Calculated properties

Mg3Al2N4 (C2/c), 300 K / DFT-r2SCAN / frequency below which heat is carried in 100 nm grains (50%) 127 cm-1 / frequency below which heat is carried in 100 nm grains (90%) 347 cm-1
Sr3Mo2N6 (Imm2), 300 K / DFT-r2SCAN / frequency below which heat is carried in 100 nm grains (50%) 79 cm-1 / frequency below which heat is carried in 100 nm grains (90%) 314 cm-1
RbCaSb (P4/nmm), 300 K / r²SCAN+rVV10 / frequency below which heat is carried in 100 nm grains (50%) 53 cm-1 / frequency below which heat is carried in 100 nm grains (90%) 182 cm-1
In2GeTe (I-42d), 300 K / r²SCAN+rVV10 / frequency below which heat is carried in 100 nm grains (50%) 42 cm-1 / frequency below which heat is carried in 100 nm grains (90%) 98 cm-1